Formula  Case  Functional  Remark  E_seg at the most stable segregation site, relative to a substitutional site in bulk CoSi (negative if bound) [eV]
Si on the Co site at the coincidence interface between B20 CoSi(001) and Ti-terminated TiN(111)  one antisite atom per 1.15 nm², 6:15 coincidence of surface cells, 0° rotation, TiN strained by 1.5% and -2.4%  RPBE  not checked against measurements; an idealized interface, with no sites tried inside the TiN; the interface was relaxed in a higher electronic state  -1.63